Calculated properties

crystal; case; theory; remark; core-level Si 2p3/2 binding-energy shift relative to Si bonded to N and 3 C in gaseous SiMe3(NHSiMe3) [eV]; initial-state part of the Si 2p3/2 shift (relative to Si bonded to N and 3 C in gaseous SiMe3(NHSiMe3)) [eV]; final-state (screening) part of the Si 2p3/2 shift (relative to Si bonded to N and 3 C in gaseous SiMe3(NHSiMe3)) [eV]
amorphous HfO2 with 6.7 F per nm²; "Si atom (bonded to N and 3 C; one of 2 alike) of intact adsorbed SiMe3(NHSiMe3), coverage 0.84 per nm²"; r²SCAN ΔSCF on r²SCAN+rVV10 geometries; "not checked against measurements; one small patch, and a learned potential made the glass; the surface is metastable, as it has a lower form"; 0.43; 1.34; -0.91